Crystal	Space group	System	Method	Remark	Energy of substitution [eV]
Ag4Zn	No. 12	In on the Zn site (In_Zn), 1 in 7	vdW-DF2	doubtful: it includes the strain energy of another functional's geometry	0.23
YScInAl	No. 99	Hg on the In site (Hg_In), 1 in 8	PET-OMAD-S (machine-learned potential)	-	-0.07